BaAcTe<sub>2</sub> (R-3m)
functional: r2SCAN+rVV10, from the optical spectrum
plasma energy of the free electrons: 3.78 eV

Ba<sub>4</sub>Pd<sub>4</sub>P<sub>3</sub> (R3)
functional: r2SCAN meta-GGA
calculated band gap: 0.00 eV

MgAl<sub>2</sub>S<sub>4</sub> (R-3m)
functional: r2SCAN meta-GGA
formation energy: -1.37 eV per atom

KAg<sub>2</sub>SbS<sub>4</sub> (I-42m)
functional: r2SCAN meta-GGA
electronic permittivity: 5.91
lowest optical vibration: 9 cm⁻¹
highest vibration at Γ, with the longitudinal shift: 387 cm⁻¹
frequency of Ag in step with its own copies: 75 cm⁻¹

Sr<sub>2</sub>Mg<sub>17</sub> (R-3m)
functional: DFT (PBEsol)
net magnetic moment: 0.00 μB per atom

MgBeSi (P4/nmm)
functional: DFT (PBEsol)
resistivity at 300 K: 34.3 μΩ cm

1T-ZrSe2 (P-3m1)
functional: r2SCAN meta-GGA
net magnetic moment: 0.00 μB per atom

HfTi<sub>2</sub>Os<sub>3</sub> (P4/mmm), pair: Hf Ti
functional: a learned potential
cost of the cheapest exchange of two atoms by a learned potential, in cells that it relaxed and DFT didn't: 0.12 eV
height of the lowest other order in the smallest cells, or in any if it lies clearly below the crystal, by a learned potential, in cells that it relaxed and DFT didn't: 9 meV per atom